Relaxed structures from a DFT study of a free-standing 0.98 nm diameter [2-1-10] nanowire of Pt2Al3 (P-3m1); 20 atoms per repeat

They can include metastable forms, forms that only their symmetry keeps from distorting, and reference structures, such as a clean host or a free molecule. Many lattices were held, and may come from another functional.

A wire (12 Al and 8 Pt atoms), relaxed in PBEsol:
20
Lattice="4.2083 0 0 0 20.2 0 0 -10.1 17.4937" pbc="T F F"
Al 2.104 3.834 4.507
Pt 2.104 6.186 5.309
Pt 0 2.584 5.543
Al 2.104 1.393 5.601
Al 0 5.067 5.874
Al 2.104 8.516 6.446
Pt 0 7.392 6.941
Pt 2.104 3.685 7.193
Al 2.104 6.082 7.859
Al 0 2.75 8.11
Al 0 7.35 9.383
Al 2.104 4.018 9.635
Pt 2.104 6.415 10.3
Pt 0 2.708 10.552
Al 2.104 1.584 11.048
Al 0 5.033 11.62
Al 2.104 8.707 11.893
Pt 0 7.516 11.951
Pt 2.104 3.914 12.185
Al 2.104 6.266 12.987

A wire (12 Al and 8 Pt atoms), relaxed in r2SCAN:
20
Lattice="4.2083 0 0 0 20.2 0 0 -10.1 17.4937" pbc="T F F"
Al 2.104 3.831 4.507
Pt 2.104 6.175 5.275
Al 2.104 1.401 5.535
Pt 0 2.565 5.542
Al 0 5.064 5.866
Al 2.104 8.502 6.441
Pt 0 7.396 6.936
Pt 2.104 3.676 7.205
Al 2.104 6.071 7.848
Al 0 2.765 8.116
Al 0 7.335 9.377
Al 2.104 4.029 9.646
Pt 2.104 6.424 10.288
Pt 0 2.704 10.558
Al 2.104 1.598 11.053
Al 0 5.036 11.627
Pt 0 7.535 11.952
Al 2.104 8.699 11.959
Pt 2.104 3.925 12.219
Al 2.104 6.269 12.987
